WCl4 (space group C2/m) by optB88-vdW//rev-vdW-DF2 (remark: not checked against measurements; has imaginary modes) => formation energy -1.10 eV atom⁻¹; vs expt.: formation enthalpy -443.5 kJ/mol, or -0.91931 eV/atom
Al–Cl bond scission in Al(Me-amd)Cl$_2$* yielding Al(Me-amd)Cl* + Cl* on the Al/Rh termination of RhAl(110), Me-amd: N,N'-dimethylacetamidinate by harmonic transition-state theory on optB88-vdW//rev-vdW-DF2 (remark: the same calculation in rev-vdW-DF2 missed its lab check on barriers) => log10 k$_{fwd}$ (s⁻¹) at 200 °C 12.2, log10 k$_{fwd}$ (s⁻¹) at 300 °C 12.4, log10 k$_{fwd}$ (s⁻¹) at 400 °C 12.5, common logarithm of the rate constant of the back reaction in s⁻¹ per site, at 300 °C and unit coverages 9.8, reactive sticking coefficient at 300 °C (log10) 0.0
the reaction CO* → C* + O* on Al-terminated θ-CuAl2(001) precovered with 10.9 O per nm², 1.46 nm² cell by rev-vdW-DF2 (remark: this method missed its lab check on clean surfaces' barriers; the surface itself rearranges; the layer rearranges into a higher form than its reference, and a lower one may exist; the layer has a lower arrangement that the search missed; the saddle has no imaginary mode on a rigid slab; may include a further rebuilding of the surface; the saddle is mainly another motion than the bond's breaking) => reverse activation barrier from the separately adsorbed products 3.20 eV
reaction 179/14 Ni2Si(s) + Ni(dmap)2(g) → 6/7 Ni31Si12(s) + 1/2 Si3N4(s) + SiO2(s) + 4 C(s) + 6 CH4(g), dmap: 1-dimethylamino-2-propoxide by rev-vdW-DF2 (remark: this method missed its lab check, putting depositions too far uphill) => reaction energy from total electronic energies -9.28 eV, free energy change of the reaction at 200 °C, 1 bar of each gas -13.01 eV, free energy change of the reaction at 300 °C, 1 bar of each gas -13.67 eV, free energy change of the reaction at 400 °C, 1 bar of each gas -14.32 eV